Simulation summary

r2SCAN-D4//ωB97X-D3(BJ) gives gaseous FeCpEt(CO)2⁻ (doublet, anion of: dicarbonyl(cyclopentadienyl)(ethyl)iron) an E$_{el}$(quartet) − E$_{el}$(doublet) of 0.79 eV.